DFT results

monoclinic HfO2 (P2_1/c), Mg-for-Hf substitution complexed with an Y-for-Hf substitution (MgHf–YHf), charge 0, spin 1/2, about C1 symmetry, nucleus: Y with 7 O at 2.16 to 2.39 Å, part of the defect, 3.23 Å from the atom with the most spin by r²SCAN on HSE06 geometries => Voronoi spin population of the atom 0.003 electrons
second intermediate in Ta–O bond cleavage of TaO(OH)2-OTaO(OH)2 (Ta2O5 cluster model) by HF in water, 6 further explicit waters, etchant at 1 mol/L, a path on which the metal first binds the new group; at this point: with the bond whole and a new group other than water on the metal by B3LYP-D4/C-PCM => Ta–O_LG distance (LG: leaving group) 2.140 angstrom, new Ta–F bond length 2.001 angstrom, ∠(new ligand–central atom–leaving group) 81 °
hydroxylated wurtzite ZnO(0001) surface with 5.6 OH per nm² in bridge sites, O atom (bonded to C, and to Zn of the surface; accepting an H bond from O) of intact adsorbed HCOOH, coverage 0.92 × 10¹⁴ cm⁻² by HSE06 ΔSCF on r²SCAN+rVV10 geometries (remark: not checked against measurements; the slab has an unscreened polarization field; at best metastable, as a reacted form is lower; a bond of the surface opens) => chemical shift ΔEb of the oxygen 1s binding energy relative to oxygen bonded to carbon in HCOOH vapour -4.60 eV
BN (F-43m), interstitial K, with the pure elements as reservoirs by DFT-HSE06 (remark: a lower state may be missing; not converged with the cell's size; not checked against measurements) => formation energy with the Fermi level at midgap 23.12 eV, energetically most favorable charge state, Fermi level halfway between VBM and CBM 1 e, defect formation energy of the +1 charge state for EF at the valence band edge 20.23 eV
interstitial Si near the interface of Si4O5N2 on Si(001), 4.4 Å into the amorphous Si4O5N2 from interface 1, bonded to 1 N + 1 O at charge +2, bonded to 1 H + 1 N + 1 O + 1 Si at charge 0 by DFT-HSE06 (remark: one site in one model) => net spin moment, q = +1 1 μB, closest-neighbor bond length of the Si atom, to O, charge state +1 1.644 angstrom, IAO charge of the Si atom, charge state +1 0.81 e, highest Hirshfeld atomic spin density, on Si, q = +1 0.58 μB
amorphous In-Ga oxide (In:Ga = 1:5), In atom (bonded to 6 O at 2.07 to 2.42 Å), defect-free, quenched sample 6 by DFT-r2SCAN (remark: such values missed their lab check, which had only other elements; a learned potential made the glass) => ¹¹⁵In quadrupole coupling C_Q (eQV_zz/h) 273 MHz, electric field gradient asymmetry parameter 0.85
clean (111) surface of rhodium, Cl atom (bonded to Ta) of intact adsorbed TaCl5, coverage 1.01 × 10¹⁴ cm⁻² by RPBE ΔSCF on r²SCAN+rVV10 geometries (remark: not checked against measurements; a charge-transfer final state, so the main line may lie higher) => ΔEB(Cl 2p3/2) + Φ(adsorbate-free surface), relative to the average over 5 Cl bonded to Ta in gaseous TaCl5 -3.07 eV
amorphous Ga-Zn oxide (Ga:Zn = 2:1), Ga atom (neighbours O at 1.83, 1.84 and 1.89 Å; H at 1.55 Å; nearest metal Ga at 2.88 Å; 1.55 Å from the defect) at interstitial H (charge -1; as H on metal; nearest metals Ga at 1.5 Å, Ga at 2.5 Å, Ga at 2.8 Å, Ga at 3.0 Å and Ga at 3.1 Å) by LAK on r²SCAN geometries (remark: such values missed their lab check; a learned potential made the glass; usually not the lowest form at this charge; the sign means little, as η is near 1) => ⁷¹Ga QCC (C_Q) -15.4 MHz, electric field gradient asymmetry parameter 0.99
zinc-blende GaAs (F-43m), interstitial Rh, in its lowest form at each charge by DD-r²SCAN => (0/−1) CTL above the VBM 0.98 eV, pressure dependence of the (0/-1) level above EV, d(ET − EV)/dP 7 meV/GPa, pressure coefficient of EC − ε(0/-1) 107 meV/GPa
alpha-quartz SiO2 (P3221), Hf on Si's site next to interstitial Na, charge 0, spin 1/2, about C1 symmetry, nucleus: O with 2 Si at 1.61 Å, 3.35 Å from the atom with the most spin by r²SCAN on HSE06 geometries (remark: this charge is never the stable one; in a test radical the isotropic part was over 25% off the all-electron value) => isotropic ¹⁷O hyperfine constant A_iso -34.7 MHz, anisotropic ¹⁷O hyperfine coupling constant b (A∥ = a + 2b) -1.55 MHz
4H-SiC (P6_3mc), Mg-for-Si substitution complexed with a S-for-C substitution (MgSi–SC), most stable configuration of each charge state by DFT-HSE06 (remark: not checked against measurements) => V_rel (q = 0) 15.4 Å³, dE_f/dε for biaxial strain in the (001) plane, tension positive, q = 0 -489 meV/%, ∂E_form/∂ε for [100] uniaxial loading with free lateral relaxation, tensile strain positive, charge 0 -193 meV/%
clean (111) surface of copper, surface Cu atom (bonded to 9 Cu, and to P of the adsorbate; 0.1 Å above the adsorbate-free surface's top heavy atom) beside intact adsorbed PF3, coverage 1.14 × 10¹⁴ cm⁻² by RPBE ΔSCF on r²SCAN+rVV10 geometries (remark: its lab check passed, but had no case like this) => Cu 2p3/2 BE (vs. EF, one-point calibration to experiment) 933.43 eV, Cu 2p3/2 chemical shift referenced to the substrate's own Cu 2p3/2 line 0.62 eV
Si, substitutional Au dopant complexed with a substitutional Ga dopant (AuSi–GaSi), charge +1, spin 1/2, about Cs symmetry, nucleus: Si with 3 Si at 2.34 to 2.36 Å and 1 Au at 2.42 Å, with the most spin by r²SCAN on HSE06 geometries => Voronoi spin population of the atom 0.203 electrons
monoclinic Ga2O3, Ti-for-Ga substitution complexed with a Zn-for-Ga substitution (TiGa–ZnGa), charge +1, spin 1/2, on the Ga site with 4 O at a mean 1.84 Å and the Ga site with 6 O at a mean 2.00 Å, about C1 symmetry, nucleus: Ga with 4 O at 1.82 to 1.87 Å, 3.24 Å from the atom with the most spin by DFT-HSE06 (remark: the isotropic part lacks core polarization) => principal value of A(⁶⁹Ga) closest to zero -24.0 MHz, intermediate-magnitude principal value of the ⁶⁹Ga hyperfine tensor -25.5 MHz, principal value of A(⁶⁹Ga) with the greatest magnitude -25.9 MHz
H-terminated Ge(111) (one H per surface Ge atom), etch step (*Ge)SiH2F → *GeH + SiHF(g) (SiHF leaving), in-plane cell area of 1.25 nm² by RPBE//r²SCAN+rVV10 (remark: r2SCAN+rVV10 missed its lab check on desorption) => energy change on reaction to the separated products 2.05 eV
MoN (Pnma), Zn migration by the vacancy mechanism, on Mo's site, paired with a vacancy of Mo, axes b < c < a by DFT-r2SCAN (remark: a structure wasn't relaxed in its final electronic state) => Bader charge on Zn at the saddle point 1.15 e, local magnetic moment on Zn in the transition state 0.01 μB, saddle-point relaxation volume -0.9 Å³, nearest zinc-nitrogen distance at the transition state 2.11 angstrom
clean (110) surface of tungsten, C atom (in C12H30MoN4; bonded to 3 H and C; one of 6 alike) of reacted Mo(NtBu)2(NMe2)2 (split into C10H24MoN3 (on W) and C2H6N (on W)), coverage 0.67 × 10¹⁴ cm⁻² by RPBE ΔSCF on r²SCAN+rVV10 geometries (remark: its lab check passed, but had no case like this; other products may be lower) => C 1s BE (vs. EF, one-point calibration to experiment) 284.36 eV
NiSi (Pnma), interstitial H, MnP type structure, 96-site supercell by DFT-r2SCAN (remark: not checked against measurements) => site preference energy relative to H off-centre on a vacant Ni site, in the Si-rich limit 0.86 eV, energetic preference over off-centered H on a vacant Si site at the Si-rich limit 0.28 eV
ZrCl4 on beta-Si3N4 (10-10) having 4.5 NH2/nm² plus 4.5 NH/nm², undissociated, 0.76 molecules/nm² by ωB97M-V//r²SCAN+rVV10 (remark: not checked against measurements) => ΔE_ads (negative means binding) -2.22 eV
a-In-Zn-O (cation ratio In:Zn = 1:2), In atom (bonded to 6 O; 2.84 Å from the defect) at an O vacancy holding two H (charge 0; as two H on metals; the missing O was bonded to 1 In and 3 Zn; nearest metals Zn at 1.8 Å, In at 1.8 Å, Zn at 2.2 Å, Zn at 2.7 Å and In at 3.2 Å) by DFT-r2SCAN (remark: such values missed their lab check, which had only other elements; a learned potential made the glass) => ¹¹⁵In quadrupole coupling C_Q (eQV_zz/h) 232 MHz, electric field gradient asymmetry parameter 0.49
IrAl3 (P6_3/mmc), free-standing [2-1-10] NW (diameter 0.6 nm), 8 atoms per unit cell, composition Al6Ir2 by PBEsol on rescaled r²SCAN geometries (remark: not checked against measurements) => formation energy per atom relative to the parent bulk crystal at 0 K 1.295 eV per atom, surface excess energy based on nominal area at 0 K 2.05 J/m2
HfZrO4 (Cmmm), interstitial Li, in the growth that favours it most, with chemical potentials relative to the elements of -0.61 eV for Li by r²SCAN with HSE06 band edges + a polaron self-interaction correction (remark: a lower state may be missing; the host itself is unstable; the chemical potentials are unsure; not checked against measurements) => defect formation energy of the 0 charge state for EF at the valence band edge 0.93 eV
a-In-Ga-O (cation ratio In:Ga = 3:1), 18 Ga atoms, melt-quench model no. 6, without defects by DFT-r2SCAN (remark: not checked against measurements; a learned potential made the glass) => rms deviation of per-atom initial-state Ga 1s shifts from their mean 0.20 eV, most negative Ga 1s core-level binding-energy shift from the average (initial-state approximation) -0.52 eV, highest initial-state Ga 1s binding energy minus the mean for the same atoms 0.31 eV
Hacac/Ir(100), Hacac: acetylacetone (enol) by detailed balance with unit sticking on r²SCAN+rVV10//rev-vdW-DF2 (remark: the same calculation in rev-vdW-DF2 missed its lab check on binding energies) => log10 of the desorption rate constant in s⁻¹ at 200 °C -8.9, log10 of the desorption rate constant in s⁻¹ at 300 °C -3.9, log10 of the desorption rate constant in s⁻¹ at 400 °C -0.3